Simulation summary

1. ZrTaCo3Ni [R3m]: LDA (remark: doubtful: it includes the strain energy of another functional's geometry) mixing energy relative to ZrTaCo4 and ZrTaNi4 in the F-43m structure 1.259 meV atom⁻¹